Relaxed structures from a DFT study of Cl on O's site next to Ga on Zr's site in ZrO2 (P21/c); on the O site with 3 Zr at a mean 2.09 Å

They can include metastable forms, forms that only their symmetry keeps from distorting, and reference structures, such as a clean host or a free molecule. Many lattices were held, and may come from another functional. Learned potentials proposed many of the starting structures, and made any amorphous part.

A supercell with the defect (1 Cl, 1 Ga, 95 O and 47 Zr atoms, charge +1, net moment 1 μB), relaxed in HSE06:
144
Lattice="-4.2917 -10.4497 -5.2508 4.2917 -10.4497 5.2508 -11.1685 5.2249 5.2802" pbc="T T T"
Zr -3.37 -10.262 -3.742
O -4.941 -9.132 -2.778
O -4.511 -6.594 -2.501
O -4.517 -11.809 -2.408
O -7.755 -9.536 -1.867
O -2.609 -14.781 -1.825
O -2.622 -9.565 -1.83
O -2.697 -4.368 -1.808
Zr -6.06 -10.666 -1.503
Zr -6.102 -5.512 -1.524
Zr -3.809 -13.3 -1.053
Zr -8.97 -8.071 -1.086
Zr -3.813 -8.072 -1.102
O -2.087 -17.407 -0.799
O -2.113 -12.172 -0.775
O -7.26 -12.138 -0.763
O -12.441 -6.901 -0.751
O -2.109 -6.94 -0.781
O -7.279 -6.951 -0.75
O -0.166 -19.702 -0.198
O -5.383 -14.425 -0.092
O -0.218 -14.408 -0.109
O -10.527 -9.16 -0.101
O -5.375 -9.184 -0.119
O -0.243 -9.164 -0.131
O -5.461 -4.006 -0.098
O -0.245 -3.981 -0.079
O -10.539 -3.948 -0.096
O -10.082 -6.493 0.145
O -4.929 -6.506 0.138
O -4.932 -11.726 0.175
O -3.063 -3.483 0.728
O -3.047 -13.981 0.819
O -8.18 -8.758 0.792
O -3.047 -8.733 0.804
O -13.35 -3.498 0.82
O -8.212 -3.508 0.82
Zr -1.334 -18.091 1.092
Zr -6.494 -12.833 1.135
Zr -1.357 -12.835 1.103
Zr -11.642 -7.617 1.124
Zr -6.487 -7.613 1.13
Zr -1.349 -7.602 1.107
Zr -11.634 -2.38 1.138
Zr -6.521 -2.382 1.14
Zr -1.27 -2.442 1.231
Zr 0.851 -10.162 1.438
Zr -4.26 -15.472 1.545
Zr 0.916 -15.466 1.536
Zr -4.245 -10.226 1.539
Zr -4.225 -4.994 1.537
Zr 0.93 -5.015 1.525
Zr -4.227 0.196 1.523
Zr -9.389 -10.214 1.562
Zr -9.403 -5.01 1.558
O -2.566 -16.641 1.848
O -2.543 -11.343 1.841
O -2.527 -6.109 1.846
O -7.694 -0.876 1.847
O -2.521 -0.937 1.817
O -7.694 -11.35 1.889
O -12.814 -6.121 1.88
O -7.701 -6.149 1.896
O -0.726 -14.373 2.509
O -5.814 -14.331 2.525
O -10.959 -9.094 2.543
O -5.802 -9.097 2.531
O -0.644 -9.114 2.509
O -10.956 -3.871 2.534
O -5.802 -3.877 2.517
O -0.642 -3.901 2.549
O -5.799 1.34 2.506
O -0.228 -11.828 2.736
O -5.37 -17.022 2.765
O -5.357 -11.787 2.787
O -10.486 -11.738 2.784
O -10.496 -6.566 2.786
O -0.198 -6.578 2.757
O -5.35 -6.55 2.774
O -10.524 -1.308 2.781
O -5.36 -1.332 2.754
O 1.78 -9.519 3.25
O -3.497 -14.806 3.433
O -8.612 -14.741 3.414
O -3.473 -9.553 3.436
O -8.6 -9.488 3.446
O -8.614 -4.303 3.431
O -3.45 -4.298 3.405
O -8.63 0.947 3.44
Zr -1.78 -10.678 3.735
Zr -12.085 -5.451 3.748
Zr -6.902 -5.403 3.749
Zr -6.927 -0.175 3.734
Zr -6.926 -15.89 3.751
Zr -12.067 -10.671 3.761
Zr -6.902 -10.653 3.758
Zr -1.756 -5.462 3.752
Zr -12.1 -0.214 3.782
Cl 2.41 -12.144 4.047
Zr 0.254 -13.396 4.132
Zr 0.517 -8.09 4.133
Zr -4.679 -13.292 4.172
Zr -9.77 -13.243 4.177
Zr -9.856 -8.064 4.195
Zr -4.662 -8.047 4.168
Zr -9.826 -2.806 4.154
Zr -4.661 -2.815 4.157
Zr -9.882 2.471 4.231
O -8.118 -1.678 4.448
O -2.954 -12.186 4.471
O -8.107 -12.124 4.511
O -2.961 -6.935 4.474
O -8.161 -6.87 4.557
O -1.065 -9.207 5.128
O -6.225 -3.939 5.128
O -6.251 -9.151 5.175
O -0.629 -11.765 5.369
O -10.94 -11.737 5.412
O -5.778 -11.701 5.409
O -10.971 -6.481 5.393
O -5.764 -6.504 5.4
O -0.619 -6.524 5.382
O -10.949 -1.27 5.403
O -5.784 -1.24 5.384
O -10.832 3.789 5.636
O 1.287 -8.802 5.976
O -3.899 -3.504 6.039
O -9.09 -3.439 6.02
O -9.056 -8.725 6.102
O -3.902 -8.733 6.05
O -9.033 1.681 6.055
Zr -7.355 -2.332 6.326
Zr -7.293 -7.65 6.396
Zr -2.19 -7.625 6.366
O -8.497 -6.004 6.617
Zr -5.1 -10.205 6.829
Zr -5.086 -4.998 6.781
O -8.549 -11.334 7.127
O -3.406 -6.136 7.107
O -8.537 -0.888 7.115
O -6.629 -3.757 7.716
O -6.665 -9.05 7.829
O -6.337 -6.383 8.061
Ga -7.634 -4.943 8.789
